First-principles data

With HSE06, we obtain for V_O defect in the interface region of SiO2 on Si(110) (0.2 Å from interface 1 in a-SiO2, coordinated by 2 Si) (remark: one site in one model; shallow levels aren't counted) a charge state of lowest formation energy over the whole Si band gap of 0.00 e.